First-principles data

crystal & space group & case & functional & remark & result \\
\hline
coherent Si$_{0.5}$Ge$_{0.5}$/Si(001) heterostructure with Si$_{0.5}$Ge$_{0.5}$ strained to the substrate & - & Ge atom (bonded to 1 Si at 2.41 Å and 2 Ge at 2.48 to 2.50 Å; 2.0 Å from the defect's centre; 6.1 Å into the Si0.5Ge0.5 from the interface) at a Si vacancy (charge -2; 4.9 Å into the Si0.5Ge0.5 from the interface) in a stack & r2SCAN ΔSCF on HSE06 geometries & atoms' shifts narrowly missed their lab check; one small model of the interface & Ge 2p XPS chemical shift relative to the average binding energy inside defect-free Si$_{0.5}$Ge$_{0.5}$ -1.13 eV \\
SiO2 on Si0.75Ge0.25(001) strained to Si & - & Ge atom (bonded to 3 Si at 2.34 to 2.38 Å and 1 Ge at 2.42 Å; 2.4 Å from the defect's centre; 4.8 Å into the Si0.75Ge0.25 from the interface) at a Si vacancy (charge -1; spin moment 1 μB; 3.4 Å into the Si0.75Ge0.25 from the interface) in a stack & r2SCAN ΔSCF on HSE06 geometries & atoms' shifts narrowly missed their lab check; one small model of the interface; the alloy is an ordered stand-in; the mean of any spin-split line; atoms move off their sites; a bond of the stack has broken; the defect has rebonded away from its first site & Ge 2p CLS vs. the same atom with the defect absent -0.44 eV \\
Ge(001)–GeO$_{2}$ interface model 2 & - & Ge atom (bonded to 3 Ge at 2.55 to 2.64 Å; 0.0 Å from the defect's centre; 0.3 Å into the amorphous GeO2 from the interface) at a Ge dangling bond (backed by three Ge) (charge -1; 0.3 Å into the amorphous GeO2 from the interface) in a stack & HSE06 ΔSCF & atoms' shifts narrowly missed their lab check; one small model of the interface; includes this model's interface dipole & ΔBE(Ge 2p) vs. the interior mean of defect-free Ge -0.77 eV \\
germanium & - & bismuth–aluminum defect pair (Bi$_\text{Ge}$–Al$_\text{Ge}$), at the measured lattice, charge 0, atom: Ge with 1 Al at 2.42 Å and 3 Ge at 2.44 Å, 2.4 Å from the defect & HSE06 ΔSCF on r2SCAN geometries & such values missed their lab check; one k-point can split like atoms by about 0.3 eV & Ge 2p core-electron binding energy shift (ΔCEBE) relative to the pristine lattice -0.37 eV \\
hexagonal lanthanum oxide & - & silicon–germanium defect pair (Si$_\text{La}$–Ge$_\text{La}$), charge 0, atom: Ge with 3 O at 1.90 to 2.11 Å, part of the defect & r2SCAN ΔSCF & such values missed their lab check & Ge 2p XPS chemical shift vs. Ge on the La site (q = +1) -1.29 eV; initial-state contribution to the Ge 2p core-level shift relative to substitutional Ge on the La site in charge state +1 -1.05 eV; final-state screening term in ΔE$_{B}$(Ge 2p) relative to Ge_La(q = +1) -0.24 eV \\
cubic yttrium oxide & - & germanium–germanium defect pair (Ge$_\text{Y}$–Ge$_\text{Y}$), charge 0, on the Y site with 6 O at 2.25 to 2.33 Å and the Y site with 6 O at 2.28 Å, atom: Ge with 4 O at 1.77 to 1.82 Å, part of the defect & HSE06 ΔSCF on r2SCAN geometries & such values missed their lab check & Ge 2p XPS chemical shift vs. Ge on the Y site (q = +1) -0.42 eV \\
cubic diamond (carbon) & - & oxygen–germanium defect pair (O$_\text{C}$–Ge$_\text{C}$), charge +2, atom: Ge with 3 C at 1.76 Å and 1 O at 1.82 Å, part of the defect & PBEsol ΔSCF on r2SCAN geometries & such values missed their lab check; one k-point can split like atoms by about 0.3 eV & Ge 2p XPS chemical shift vs. Ge on the C site (q = 0) 2.94 eV \\
zinc-blende SiGe & F$\bar{4}$3m, no. 216 & copper-on-silicon substitution, an ordered alloy, charge -3, atom: Ge with 1 Cu at 2.29 Å and 3 Si at 2.39 Å, 2.3 Å from the defect & r2SCAN ΔSCF & such values missed their lab check; one k-point can split like atoms by about 0.3 eV & Ge 2p core-electron binding energy shift (ΔCEBE) relative to the pristine lattice -1.57 eV; initial-state Ge 2p binding-energy shift with respect to the pristine crystal -1.55 eV; screening contribution to the Ge 2p binding-energy shift with respect to the pristine crystal -0.02 eV \\
HfO$_{2}$-covered Ge(001) & - & Ge atom (bonded to 3 Ge at 2.51 to 2.61 Å; 0.0 Å from the defect's centre; 0.2 Å into the Ge from the interface) at a Ge dangling bond (backed by three Ge) (charge -1; 0.2 Å into the Ge from the interface) in a stack & PBEsol ΔSCF on HSE06 geometries & atoms' shifts narrowly missed their lab check; one small model of the interface & ΔBE(Ge 2p) vs. the interior mean of defect-free Ge -0.79 eV; Ge 2p core-level shift in the initial-state approximation, relative to the average for atoms inside the germanium in the absence of the defect -0.82 eV; final-state shift ΔE$_{FS}$(Ge 2p) from the mean line inside defect-free Ge 0.03 eV \\
relaxed Si$_{0.5}$Ge$_{0.5}$(001) capped with SiO$_{2}$ & - & Ge atom (bonded to 2 Si at 2.45 to 2.46 Å and 1 Ge at 2.53 Å; 0.0 Å from the defect's centre; 0.7 Å into the Si0.5Ge0.5 from the interface) at a Ge dangling bond (backed by two Si and one Ge) (charge -1; 0.7 Å into the Si0.5Ge0.5 from the interface) in a stack & HSE06 ΔSCF & atoms' shifts narrowly missed their lab check; one small model of the interface; the alloy is an ordered stand-in & Ge 2p CLS vs. the same atom with the defect absent -1.46 eV \\
aluminum nitride & - & lithium–germanium defect pair (Li$_\text{Al}$–Ge$_\text{Al}$), charge -1, atom: Ge with 4 N at 1.82 to 1.90 Å, part of the defect & PBEsol ΔSCF on r2SCAN geometries & such values missed their lab check & Ge 2p XPS chemical shift vs. Ge on the Al site (q = +1) -1.14 eV \\
coherent Si$_{0.75}$Ge$_{0.25}$/Si(001) heterostructure with Si$_{0.75}$Ge$_{0.25}$ strained to the substrate & - & Ge atom (bonded to 4 Si at 2.41 to 2.62 Å; 3.5 Å from the defect's centre; 6.4 Å into the Si0.75Ge0.25 from the other interface) at a Ge vacancy (charge -2; 7.6 Å into the Si0.75Ge0.25 from the interface) in a stack & r2SCAN ΔSCF on HSE06 geometries & atoms' shifts narrowly missed their lab check; one small model of the interface & Ge 2p CLS vs. the same atom with the defect absent -0.85 eV \\